Simulation summary

compound, symmetry, system, theory, remark, result
SrH4O2BrCl, Cm, -, DFT (r2SCAN), -, enthalpy of formation -1.58 eV/atom
Ta5NbS6, P-31m, -, DFT (r2SCAN), -, mass per unit volume 10.74 g/cm^3; average nearest-neighbor distance 2.512 angstrom; lattice parameter a 5.640 angstrom; unit cell dimension c 6.681 angstrom; mean Nb–neighbor distance (6 nearest neighbors) 2.524 angstrom; mean Ta–neighbor distance (6 nearest neighbors) 2.513 angstrom
BaYPd2Ga2, P-3m1, -, optB88-vdW, -, enthalpy of formation -0.80 eV/atom
Sn2F3Br, Cmcm, -, r²SCAN+SOC, -, theoretical band gap 2.91 eV
BaAg2Cl8, I422, -, hybrid DFT (HSE06), -, theoretical band gap 1.68 eV
AgNiO2, C2/m, -, hybrid DFT (HSE06), -, theoretical band gap 0.00 eV
Cs2HgGeS4, C2, -, DFT (PBEsol), -, theoretical band gap 1.96 eV
ZrSn3S5Se3, R3m, -, DFT (r2SCAN), -, enthalpy of formation -0.73 eV/atom
CaLa2AlO, P4/mmm, -, DFT (PBEsol), -, bulk resistivity at room temperature 31.5 μΩ cm
CuAgAl2O4, I-4, -, BLYP, -, enthalpy of formation -2.11 eV/atom
ordered Ba2Si0.5Ge0.5Te2Se2, Pm, -, hybrid DFT (HSE06), -, theoretical band gap 1.66 eV
PtAg3, Pm-3m, -, WC, -, density of electronic states g(E) within roughly 0.2 eV on either side of the Fermi level 0.334 states/eV per atom; ⟨vF⟩ 8.596 10⁵ m/s
CsKH2S2, Pm, -, evGW@r²SCAN, -, theoretical band gap 6.39 eV
Ta2V3, Fmmm, -, r²SCAN-L, -, volume per atom 15.4 A^3/atom
ordered NaBeAs0.75P0.25, Imm2, -, DFT (r2SCAN), -, mean As–neighbor distance (3 nearest neighbors) 2.194 angstrom
Mg4Au3Ga, P4/mmm, -, DFT (PBEsol), -, compression modulus 78 GPa
AgZn2AlSO3, Cm, -, DFT (r2SCAN), -, mass per unit volume 5.192 g/cm^3; average nearest-neighbor distance 1.952 angstrom; lattice parameter a 7.035 angstrom; unit cell dimension b 7.215 angstrom; unit cell dimension c 5.385 angstrom; angle between the a and c axes of the conventional cell 126.0 °
ScVO2Cl2, Pmm2, -, r²SCAN+D3(BJ), -, net magnetization 0.33 μB/atom
AlPbP, R3m, -, revTPSS, -, density of electronic states g(E) within roughly 0.2 eV on either side of the Fermi level 0.422 states/eV per atom
ordered LaZnAl0.5Ga0.5, Cm, -, r²SCAN+SOC, -, enthalpy of formation -0.54 eV/atom
Zr3C, Immm, -, DFT (r2SCAN), -, density of electronic states g(E) within roughly 0.2 eV on either side of the Fermi level 0.824 states/eV per atom; ⟨vF⟩ 2.979 10⁵ m/s; Drude plasma energy ħω_p averaged over directions 3.552 eV; orientationally averaged ρλ figure of merit 14.54 10⁻¹⁶ Ω m²
TaCu3, Pm-3m, with the lattice vectors of TaCo3, SevenNet-l3i5 (machine-learned potential), without LO-TO splitting, maximum zone-center phonon frequency (no LO-TO splitting) 247 cm^-1
LiMgTlF4, I4mm, -, rSCAN, doubtful: it includes the strain energy of another functional's geometry, enthalpy of formation -2.95 eV/atom
rock-salt HfC, Fm-3m, +3% equibiaxial strain in (111), DFT (PBEsol), -, volume per atom 12.8 A^3/atom